- MoGeSi (space group P4/mmm, no. 123): LDA D(E) averaged from about 0.2 eV below to about 0.2 eV above E_F 0.153 states/eV per atom
- tantalum(IV) telluride (space group R3m, no. 160), sheet, 1L nanosheet: r2SCAN+rVV10 (remark: doubtful: it includes the strain energy of another functional's geometry) formation energy from the elements -0.30 eV per atom
- Co3PdNi2 (space group P4/mmm, no. 123): PBEsol bulk elastic modulus 227 GPa
- SrGa2S4 (space group I422): r2SCAN (remark: doubtful: two programs disagree under PBEsol) average volume per atom 23.8 Å3/atom
- RuSeTe (space group P213), neutral Se-on-Ru antisite, 24-atom cell, from the pure elements: PBEsol ΔE_f 3.21 eV
- Cr6AlP (space group Pm-3), neutral P vacancy, 32-atom cell: r2SCAN D(E) averaged from about 0.4 eV below to about 0.4 eV above E_F 0.656 states/eV per atom
- In4GaNAs4 (space group I-4, no. 82), neutral indium vacancy, 30-site supercell, all Δμ = 0 relative to the elemental phases: LDA (remark: doubtful: it includes the strain energy of another functional's geometry) ΔE_f 3.95 eV
- Rh2CoRu5Ni4 (space group Cm): HSEsol D(E) averaged from about 0.4 eV below to about 0.4 eV above E_F 0.520 states/eV per atom, electron spin polarization in an energy window around E_F 4.86 %, largest local magnetic moment (spin contribution) 2.195 μ_B
- Ta3W2Ru(110) surface (space group P4/mmm, no. 123), thickness t = 4.5 Å: HSE06 calculated band gap E_g 0.00 eV
- HfPt2O6(10-11) surface (space group P-31m, no. 162), thickness t = 12.5 Å: vdW-DF3-opt2 E_vac − E_VBM 6.27 eV
- Pd2Ni3GeSi3 (space group Amm2, no. 38): r2SCAN D(E) averaged from about 0.2 eV below to about 0.2 eV above E_F 0.335 states/eV per atom
- hcp Ag (space group P63/mmc), Mn substituting for Ag, 1 in 36: HSEsol (remark: doubtful) total spin moment per cell 4.83 μ_B
- YScGa2N4 (space group P2/m, no. 10), neutral yttrium vacancy, 32-site supercell: r2SCAN avg. 1NN radial relaxation around the defect (+ outward, − inward) 0.028 angstrom, maximum atomic displacement in the host lattice 0.170 angstrom
- calcia(10-10) surface (space group P6_3/mmc, no. 194), thickness t = 10.3 Å: HSE06 specific surface energy 0.78 J m⁻² [expt.: CaO (Fm-3m): mean surface energy 1.37 J/m² (powder, 296 K, surface enthalpy from heat of solution, heat of dissolution)]
- RhZnSb (space group F-43m), (110) surface, 4.3 Å film: MVS work function 4.48 eV
- 16H polytype of CdI2 (space group P63mc), sheet, 3 layers: LDA energy of cleavage 0.12 J m⁻²
- ordered Hg0.25Zn0.75O (space group Pmn2_1, no. 31): HISS calculated HOMO-LUMO gap 2.008 eV
- InGa3As3P (space group Cm): HSE06 calculated band gap E_g 1.23 eV
- Fe3CoP4 (space group Pm, no. 6), neutral phosphorus vacancy (site 4 of 4), 32-site supercell: PBEsol D(E) averaged from about 0.4 eV below to about 0.4 eV above E_F 0.667 states/eV per atom, electron spin polarization in an energy window around E_F -29.73 %, total spin moment per cell 5.785 μ_B, largest local magnetic moment (spin contribution) 1.063 μ_B
- ZnAl2SnN4 (space group Pm): DD-RSH-CAM calculated largest energy gap near the Fermi level 2.682 eV, calculated HOMO-LUMO gap 2.682 eV
- In2AlN3 (space group Cm), neutral In vacancy (site 3 of 4), 36-atom cell, from the pure elements: r2SCAN ΔE_f 6.05 eV
- Y2Ir3Ga (space group R-3m, no. 166), neutral gallium vacancy, 24-site supercell: HSE06 (remark: doubtful: the average over energy may be far from the value at the Fermi level itself, and can even change the other way) D(E) averaged from about 0.4 eV below to about 0.4 eV above E_F 0.499 states/eV per atom
- Rb2AgTaS4(010) surface (space group Fddd, no. 70), thickness t = 16.9 Å: TM calculated band gap E_g 1.96 eV
- Cd2OS (space group Pnma, no. 62), copper atom occupying a cadmium lattice site (4-fold site), 1/16 substitution: r2SCAN total spin moment per cell 1 μ_B, largest local magnetic moment (spin contribution) 0.514 μ_B
- Sr2HfS4 (space group Pbam, no. 55), tellurium atom occupying a sulfur lattice site (next to 2 Hf), 1/16 substitution: r2SCAN substitution energy 1.20 eV
- ZrIr5 (space group P2/m): MACE-MPA-0 (machine-learned potential) average volume per atom 15.3 Å3/atom
- Mg4Ga2N(110) surface (space group I4_1/amd, no. 141), thickness t = 6.0 Å: HSE06 D(E) averaged from about 0.2 eV below to about 0.2 eV above E_F 0.294 states/eV per atom
- SrCa2LaIr (space group P2/m, no. 10), rhodium atom occupying an iridium lattice site, 1/6 substitution: SevenNet-0 (machine-learned potential) substitution energy -0.09 eV
- Ti2NbPt3(001) surface (space group Imma, no. 74), thickness t = 11.8 Å: r2SCAN specific surface energy 2.46 J m⁻²
- NbV6Mo2(100) surface (space group C2/m, no. 12), thickness t = 9.1 Å: r2SCAN+D3(BJ)-ATM+SOC work function 3.99 eV
- Nb2WCrC2 (space group P4mm, no. 99): BLYP D(E) averaged from about 0.2 eV below to about 0.2 eV above E_F 0.552 states/eV per atom
- Ti4AuAsN2 (space group P-6m2, no. 187), phosphorus atom occupying an arsenic lattice site, 1/4 substitution: HSE06 substitution energy -0.56 eV